DFT results

At the r²SCAN level, tetragonal ruthenium dioxide (RuO₂) [P4₂/mnm, no. 136] (rutile-type, pulled along [110] with all other stress components at zero) (remark: run without spin, though a magnetic state lies lower at the highest stress) shows an effective elastic modulus of the slowest sound wave at tensile strain ε = 2.5% of 30.9 GPa.
At the PBEsol with spin–orbit coupling + Landauer transport level, Zn solute at the Ir Σ5(310)[001] STGB (fcc) (taking the place of iridium atoms, 1.07 solute atoms per square nanometre) (remark: the same calculation in r2SCAN missed its lab check on pure metals' clean boundaries; may not be converged) shows a solute-induced increase in specific grain boundary resistance of -0.010 fΩ m², an area-specific resistance of 0.815 fΩ m², a mean electron reflection probability of 61.4 % and a G/A (Landauer) of 0.7532 ×10¹⁵ S/m².
At the r²SCAN level, an O atom (bonded to 3 In and 1 Ga; 3.65 Å from the defect) at an O vacancy (charge 0; the missing O was bonded to 2 In and 2 Zn; nearest metals Zn at 1.5 Å, In at 1.9 Å, In at 2.3 Å, Zn at 2.3 Å and Zn at 3.5 Å) in a-InGaZnO (In:Ga:Zn = 3:1:1) (remark: such values missed their lab check; a learned potential made the glass; it may ionize in a larger cell) shows a ¹⁷O C_Q of -3.77 MHz and an electric-field-gradient (EFG) asymmetry η of 0.89.
According to HSE06 ΔSCF on r2SCAN+rVV10 geometries, a C atom (in C4FeO4; bonded to O and Fe; one of 4 alike) of the adsorbed product of the step Fe(CO)5 → Fe(CO)4* + CO on β-Si3N4(0001) with 6.0 NH2 and 6.0 NH per nm² (coverage 0.67 per nm²) (remark: not checked against measurements; the product may have lower forms; less sure, as electrons probably drifted into a level that the hole pulls down) has a core-level C 1s binding-energy shift (relative to C bonded to O and Fe in gaseous Fe(CO)5, a mean over 5 such atoms) of -3.09 eV.
At the PBEsol ΔSCF on r2SCAN geometries level, a Ca-on-Ga substitution neighboring a Si-on-Ga substitution in gallium nitride (GaN) (charge 0, atom: Ca with 4 N at 2.21 to 2.26 Å, part of the defect) (remark: such values missed their lab check, which had only other elements) shows a Ca 2p core-level binding energy shift relative to substitutional Ca on the Ga site in charge state -1 of 0.54 eV.
According to r²SCAN, a Zn atom (bonded to 4 O; 2.60 Å from the defect) at interstitial H (charge -1; as a hydroxyl; nearest metals Zn at 2.4 Å, Zn at 2.5 Å, Zn at 2.6 Å, Zn at 2.6 Å and Ga at 3.2 Å) in amorphous gallium-zinc oxide (1:2 Ga:Zn) (remark: such values missed their lab check; a learned potential made the glass; metals trap two of the electrons, and in HSE06 such forms are almost never as stable as charge +1; includes a lasting rearrangement of the glass) has a zinc-67 quadrupolar coupling C_Q of 38.8 MHz and an electric-field-gradient (EFG) asymmetry η of 0.21.
At the r²SCAN level, an O atom (neighbours Ga at 1.84 Å (which has 3 O), Ga at 1.88 Å (5 O), Ga at 1.98 Å (3 O); 2.39 Å from the defect) at an O vacancy with one H 3.4 Å away (charge 0; as H on metal; the missing O was bonded to 3 Ga; the metals nearest to the vacant site are Ga at 2.2 Å, Ga at 2.4 Å, Ga at 2.6 Å, Ga at 3.1 Å and Ga at 3.3 Å) in amorphous Ga₂O₃ (a-Ga₂O₃) (remark: not checked against measurements; a learned potential made the glass; this form is never the stable one in HSE06) shows a Fermi contact coupling A_iso of ¹⁷O of -88.0 MHz, a smallest-magnitude ¹⁷O A-tensor principal component of -77.0 MHz, an intermediate-magnitude principal value of the ¹⁷O hyperfine tensor of -78.0 MHz and a ¹⁷O hyperfine tensor eigenvalue of greatest magnitude of -108 MHz.
At the r2SCAN+rVV10 level, AlN (wurtzite), Be content 16.7% and Sn content 16.7% of cation sites (stress-free, one Al₃₂Be₈Sn₈N₄₈ SQS, most favourable unconstrained ferroelectric reversal path identified in a cell of 48 f.u.) shows a transition-state volume per cation of 21.61 Å^3, a c/a (TS) of 1.610 and a theoretical E_g (at the transition state) of 2.1 eV.
According to r²SCAN, an In atom (bonded to 6 O at 2.12 to 2.26 Å) in amorphous indium-zinc oxide (1:1 In:Zn) (undefected host, quenched structure no. 6) (remark: such values missed their lab check, which had only other elements; a learned potential made the glass) has a ¹¹⁵In quadrupolar coupling constant C_Q of -63 MHz and an electric-field-gradient (EFG) asymmetry η of 0.65.
According to r²SCAN, tetragonal barium titanate (BaTiO₃) [P4mm, no. 99] (tetragonal perovskite, pulled along [111] with every other stress component zero) (remark: in r2SCAN the structure is unstable, or nearly so, even before it's strained; the structure may change to another form before the highest stress) has a Ti-O bond length (most elongated bond of this type) under a tensile strain of 8.4% of 2.405 Å, a Ti-O bond length (most elongated bond of this type) under a tensile strain of 8.8% of 2.430 Å, a Ti-O bond length (most elongated bond of this type) under a tensile strain of 10% of 2.486 Å, a Ti-O bond length (most elongated bond of this type) under a tensile strain of 11.2% of 2.541 Å, a Ti-O bond length (most elongated bond of this type) under a tensile strain of 11.9% of 2.566 Å and a Ti-O bond length (most elongated bond of this type) under a tensile strain of 12.5% of 2.599 Å.
According to rev-vdW-DF2//r2SCAN+rVV10, the removal of one surface atom as SiO(g) on O/Si₀.₅Ge₀.₅(100)-p(2×2) (buckled dimers) at 13.1 O nm⁻², from the clean surface (lateral cell area of 1.23 nm²) (remark: not checked against measurements; a rebuilt layer, which a real surface needn't reach; an upper bound; one random arrangement of the alloy) has an energy required for removal at the least strongly held site found, any ligands being taken from the surface of 4.63 eV.
According to ωB97M-V/SMD//B3LYP-D4, transition state 1 in the aqueous-phase Al–O scission of the Al₂O₃ model cluster Al(OH)F(H₂O)-OAl(OH)₂(H₂O) by HF (3 further explicit waters, etchant at 1 mol/L, a path on which the metal first binds the new group; at this point: Al-F forms) has a Wiberg bond order (WBO) of the aluminum–oxygen bond to the leaving group of 0.45, a partial charge on the central Al from IAO population analysis of 1.56 e, an intrinsic atomic orbital (IAO) charge of the departing oxygen of -0.89 e and a Wiberg bond index (WBI) for the incipient Al–F bond of 0.10.
At the rev-vdW-DF2 level, AlH(CH₃)₂* dissociation to AlH(CH₃)* and CH₃* on Al-precovered, Al-terminated Al₃Ti(110) (17.1 added atoms/nm²) (simulation cell of 1.4 nm² in the surface plane) (remark: this method missed its lab check on clean surfaces' barriers; the barrier may be too high, as the path starts above the reactants' lowest state; the clean surface's value is doubtful) shows a ΔE_a,app (covered − clean), with gas-phase reference states of 0.67 eV.
According to LAK on r2SCAN geometries, an O atom (bonded to 2 Ga and 1 Zn; 2.87 Å from the defect) at interstitial H (charge -1; as H on metal; nearest metals Zn at 1.7 Å, Zn at 1.7 Å, Ga at 2.5 Å, Ga at 3.1 Å and Ga at 3.3 Å) in amorphous Ga-Zn oxide (Ga:Zn = 2:1) (remark: such values missed their lab check; a learned potential made the glass; usually not the lowest form at this charge; includes a lasting rearrangement of the glass) has a ¹⁷O C_Q of 5.74 MHz.
According to RPBE on rescaled r2SCAN geometries, a free-standing 0.42 nm thick (110) film of PtAl2 [Fm-3m] (2 atomic layers) has a N(E_F) of 0.971 states/(eV atom).
At the r²SCAN level, an O atom (bonded to 2 In and 1 Ga; 2.59 Å from the defect) at interstitial H (charge -1; as H on metal; nearest metals In at 1.9 Å, In at 2.1 Å, Ga at 2.3 Å, Ga at 2.6 Å and In at 2.8 Å) in a-InGaZnO (In:Ga:Zn = 10:1:1) (remark: not checked against measurements; a learned potential made the glass; usually not the lowest form at this charge; without the cell's charged background, about 0.2 eV higher per unit of positive charge; with the core hole its sign may differ) shows an O 1s binding energy shift without final-state effects, relative to the O average in the defect-free film of 0.34 eV and an initial-state O 1s core-level binding energy shift relative to the same atom in the defect-free structure of -0.04 eV.